compound & space group & system & method & remark & result \\
\hline
Ti$_{5}$ON$_{4}$ & Immm & - & r²SCAN & - & shear modulus 174 GPa; Young's modulus 432 GPa \\
Ga$_{3}$Ta$_{2}$Ti$_{4}$C$_{4}$ & P-6m2 & - & r²SCAN & - & net moment 0.0 μB/atom \\
Zn$_{2}$SiO$_{4}$ phase II (110) surface & - & against: CdTe & HSE06, as a correction to r2SCAN & about 2.1 eV less on a face of like energy & ionisation energy by HSE06 9.76 eV; electron affinity by HSE06 5.04 eV \\
IrTi$_{20}$Sc$_{6}$N$_{27}$ & Fm-3m & - & r²SCAN & - & energy of formation -1.9 eV/atom \\